DFT results

Formula, Symmetry, Case, experimental value, Method, Remark, Result
As₃GaIn₅Sb₃, Pmm2, +0.75% biaxial strain parallel to (100), -, LDA, -, calculated bandgap energy 0.00 eV
ordered Zr₀.₅Hf₀.₅N, P3m1, in the ZrTiN₂ lattice, -, r2SCAN, -, nearest-neighbor distance averaged over all atoms 2.196 Å; average Hf-site bond length (6 nearest neighbors) 2.189 Å
Cu₂HgS₂SeSiTe, Cm, -, -, r2SCAN+D3(BJ)+SOC, -, calculated minimum direct band gap 0.553 eV
Zr4Ti2WBi, Amm2, -, -, HSE12s, -, average volume per atom 20.7 Å³/atom
HP-Bi2O3, P31c, -, -, r2SCAN, -, directional harmonic mean hole mass ⟨1/m_h*⟩⁻¹ 1.107 m₀
hcp Co, -, AFM ↑↓↑↓, "Co (P63/mmc): band gap 0 eV (a metal, no gap)", r2SCAN, -, calculated bandgap energy 0.00 eV
ordered PbSi₀.₂₅Ge₀.₇₅, Pmm2, -, -, PBEsol, -, average volume per atom 29.4 Å³/atom
AlCr₄Mn, F-43m, -, -, PBEsol, -, DOS near E_F (about ±0.2 eV) 0.853 states/eV per atom; spin polarization around the Fermi energy 30.20 %; maximum local spin moment 1.806 μ_B
MnNb₂O₆, P4₂/mnm, -, -, HSE06, -, net magnetic moment μ 0.56 μ_B/atom
In₃Nb₅, Cmmm, -, -, PBEsol, -, bulk modulus K 152 GPa
NbNi₄Ru₂Si₁₀W, C2, -, -, MACE-MPA-0 (machine-learned potential), without LO-TO splitting, top zone-centre optical mode 347 cm⁻¹
C₄MoNb₃, I4/mmm, -, -, MS1, -, average volume per atom 11.0 Å³/atom
Ca₃Fe₂NbS₉, P-3m1, -, -, HSE06, -, calculated bandgap energy 0.00 eV
MoS₈TiV₂, Pmm2, -, -, HSE06+D3(BJ), -, ΔE_f -1.15 eV per atom
AlN, Fm-3m, -, -, rSCAN, -, electron effective mass m* 0.39 m₀
PtSSe₃Sn, Pm, -, -, r2SCAN, doubtful: it includes the strain energy of another functional's geometry, ΔE_f -0.45 eV per atom
Co₃Ni₃Pd₂, P3m1, -, -, EAM (force field), -, average volume per atom 12.2 Å³/atom
C₁₀H₁₀Br₄N₂Pt, C2/m, under +3% shear between [001] and [010], -, rVV10, -, energy relative to the unstrained structure 0.007 meV/atom; shear stress 0.013 GPa
SrZrN2, I-42d, at 1.5 GPa, -, PBEsol, -, calculated bandgap energy 2.16 eV
Sr3Mg2Ag2Bi4, P-3m1, +1.2% biaxial strain in the (0001) plane, -, PBEsol, -, average volume per atom 30.6 Å³/atom
Cs4CrS4, I-42m, -, -, MACE-MPA-0+D3(BJ) (machine-learned potential), -, lowest optical phonon frequency at Γ (imaginary shown as negative) 38.74 cm⁻¹
Co₂Ir₉Rh, P4/mmm, -, -, r2SCAN, -, ΔE_f 0.08 eV per atom
RbKNaAgF6, F-43m, -, -, PBEsol, without LO-TO splitting, top zone-centre optical mode 470 cm⁻¹
Mg₇MnO₈, P4/mmm, +0.5% uniaxial deformation along [110], -, r2SCAN, -, calculated bandgap energy 1.04 eV